Calculated properties

At the PBE0-D3(BJ)/SMD//B3LYP-D4 level, the aqueous cleavage of the Si-N bond of Si(OPO(OH)2)(OH)2-NHSiH3 (a cluster model of nitride in phosphoric acid) by HO2⁻ (keeping its O-O bond) (associative alternative to the lowest reaction path identified, at 1 M etchant with 3 more explicit waters) (remark: this method missed its lab check; ωB97M-V's Si-N barriers are far below those from measured etch rates) shows an effective activation Gibbs energy at 25 °C (maximum rise above the lowest preceding minimum, reactants included) of 70.1 kJ mol⁻¹.
According to B3LYP-D4/C-PCM, the aqueous cleavage of the Si-F bond of Si(SiH3)3-F (a cluster model of silicon after a halogen's etch) by HO2⁻ (keeping its O-O bond) (3 additional explicit water molecules, 1 M etchant, associative mechanism) (remark: this method missed its lab check; another of the molecules may react from a side branch more easily) has a ΔG at 25 °C from the lower to the upper of the two points defining the ωB97M-V barrier of 28.1 kJ mol⁻¹.
According to r2SCAN, a freestanding (110) thin film (t = 1.27 nm) of Al3Zr [I4/mmm] (D0₂₃ structure, symmetric 9-layer slab ending in Al layers on each face) (remark: not checked against measurements) has an energy per atom relative to the bulk crystal at 0 K (excess atoms referenced to Al metal) of 0.217 eV per atom and an E_excess/A_nominal at 0 K (surplus atoms vs. metallic Al) of 1.29 J/m2.
At the r2SCAN level, a Ga atom (bonded to 4 O and 1 H; to 5 O without the defect; 1.90 Å from the defect) at an O vacancy holding two H (charge +2; as one H on metal and a hydroxyl; the missing O was bonded to 2 Ga and 1 Zn; nearest metals Ga at 1.8 Å, Ga at 1.9 Å, Zn at 2.6 Å, Ga at 2.9 Å and Ga at 3.7 Å) in amorphous In-Ga-Zn oxide (In:Ga:Zn = 1:4:1) (remark: such values missed their lab check; a learned potential made the glass) shows a C_Q(⁷¹Ga) of 24.2 MHz and an asymmetry parameter of the nuclear quadrupole interaction of 0.78.
According to rev-vdW-DF2//r2SCAN+rVV10, the reaction TiCl3* → TiCl2* + Cl* (further dissociation; following TiCl4 → TiCl3* + Cl*; the grafted Ti is bonded to two Ge of the surface) on bare Ge(100), with buckled dimers (p(2×2)) (1.28 nm² cell) (remark: not checked against measurements; a spin crossing wasn't calculated) has an activation energy of 1.61 eV.
According to LAK on r2SCAN geometries, a Zn atom (bonded to 5 O; to 4 O without the defect; 3.82 Å from the defect) at an O vacancy (charge 0; the missing O was bonded to 3 Ga; nearest metals Ga at 1.6 Å, Ga at 2.5 Å, Zn at 2.6 Å, Ga at 2.6 Å and Ga at 3.3 Å) in amorphous oxide with a metal composition of In:Ga:Zn = 1:3:2 (remark: such values missed their lab check; a learned potential made the glass; the sign means little, as η is near 1) has a ⁶⁷Zn quadrupolar coupling constant C_Q of -16.4 MHz.
According to r2SCAN ΔSCF on r2SCAN+rVV10 geometries, a C atom (in C2H7O3Si; bonded to 3 H and O; one of 2 alike) of the adsorbed product of the step O-Si(OMe)3* + H2O → O-Si(OH)(OMe)2* + MeOH (earlier: Si(OMe)4 binds at O-H and loses OMe as MeOH) on a-SiO2 with OH coverage of 4.1 nm⁻² (adsorbate coverage of 0.69 per nm²) (remark: not checked against measurements; one small patch, and a learned potential made the glass; the surface is metastable, as it has a lower form; the product may have lower forms) has a core-level C 1s binding-energy shift (relative to C bonded to 3 H and O in gaseous Si(OMe)4) of -0.08 eV, an initial-state part of the C 1s shift (relative to C bonded to 3 H and O in gaseous Si(OMe)4) of 0.34 eV and a final-state (screening) part of the C 1s shift (relative to C bonded to 3 H and O in gaseous Si(OMe)4) of -0.42 eV.
At the LAK on r2SCAN geometries level, cerium-doped α-Ga2O3 (R-3c), 3.12% Ga-site substitution, 1.3×10²¹ cm⁻³ (periodic charge-neutral doping, pristine r2SCAN lattice constants, SOC not included) (remark: not checked against measurements; dopant states pin the Fermi level, so the carrier count is an estimate) shows a net magnetisation per impurity atom of 0.93 Bohr magnetons, a site-projected magnetic moment of Ce of 0.93 Bohr magnetons and a magnetization on the sites adjacent to Ce of -0.04 Bohr magnetons.
According to transition-state theory on RPBE with r2SCAN+rVV10's prefactor, a lone Sb ad-atom on Al(110) (remark: the same calculation in r2SCAN+rVV10 missed its lab check on barriers) has a per-path rate constant for hopping in the lowest-barrier direction at 25 °C of 22 s⁻¹, a per-path rate constant for hopping in the lowest-barrier direction at 100 °C of 3100 s⁻¹, a per-path rate constant for hopping in the lowest-barrier direction at 250 °C of 840000 s⁻¹ and a per-path rate constant for hopping in the lowest-barrier direction at 400 °C of 1.9e+07 s⁻¹.
At the binary-encounter-Bethe (BEB) theory on Hartree-Fock orbitals with an ωB97M-V threshold level, gaseous Mo(PhEt) (name: (ethylbenzene)molybdenum) (remark: not checked against measurements) shows an electron-impact TICS at 8 eV of 1.67 Å² and an electron-impact TICS at 10 eV of 3.46 Å².
According to HSE06, a Ga dangling bond (backed by three N) with added SH near the interface of SiO2 on the polar faces of GaN (0.6 Å into the GaN from interface 1, the Ga face, (0001), of GaN against SiO2) (remark: one site in one model; a lower structure may be missing; the passivant also bonds to other atoms; a nearby site is lower; a lower state of another sort isn't counted; its depth differs with its charge; this method missed its lab check) has an energy of the +2/0 transition level relative to the valence-band edge of GaN of 0.62 eV.
According to HISS, an Ag interstitial defect in α-Al2O3 [R-3c] (spin state with total moment 1 μB for defect charge +2 and 0 μB for defect charge +1) (remark: the same atoms are lower as another defect; from an extrapolated curve; such barriers missed their lab check, and real ones can be far lower) has a classical hole-capture energy barrier from the crossing of the configuration-coordinate curves, initial charge +1 of 0.24 eV.
According to r2SCAN, an O atom (bonded to 3 In and 1 Ga; 2.94 Å from the defect) at an O vacancy holding one H (charge -1; as H on metal; the missing O was bonded to 3 In and 1 Ga; nearest metals In at 2.1 Å, In at 2.2 Å, Ga at 2.5 Å, In at 2.7 Å and In at 3.6 Å) in amorphous In-Ga-O with In:Ga = 3:1 (remark: not checked against measurements; a learned potential made the glass; it may ionize in a larger cell; metals trap two of the electrons, and in HSE06 such forms are almost never as stable as charge +1; without the cell's charged background, about 0.2 eV higher per unit of positive charge; with the core hole its sign may differ) has an O 1s XPS binding energy shift (initial-state approximation) referenced to the mean of all O sites in the defect-free film of 0.40 eV and an initial-state ΔBE(O 1s) vs. the same atom without the defect of 0.05 eV.
According to B2GP-PLYP-D3(BJ)//ωB97X-D3(BJ), the gas-phase ion-pair formation e⁻ + CrO2(OH)(OtBu) → CrO2(OtBu)⁺ + OH⁻ + e⁻ (remark: not checked against measurements) has a 0 K thermochemical threshold energy of 10.79 eV.
According to optB88-vdW//rev-vdW-DF2, cyclo-CH(O)CH2CH2CHCHCH2CH2CH adsorbed on Pt(111) (remark: the same calculation in rev-vdW-DF2 missed its lab check) has a formation energy relative to H2O(g), CH4(g) and H2(g) of 7.27 eV.
According to HSE06 on r2SCAN geometries, Bi on As's site at the Ga core of the perfect 60° dislocation in GaAs [F-43m] (Burgers vector 1/2⟨110⟩, line along ⟨110⟩, glide plane (111), core structure: glide set, with a 5/7 ring and a single period, one defect per 16.0 Å of line) (remark: the same calculation in r2SCAN missed its lab check in Si) has a defect–dislocation interaction energy, attraction counted as positive, Fermi energy 0.17 eV above the valence band edge of 0.80 eV and a defect–dislocation interaction energy, attraction counted as positive, Fermi energy 1.08 eV above the valence band edge of 0.80 eV.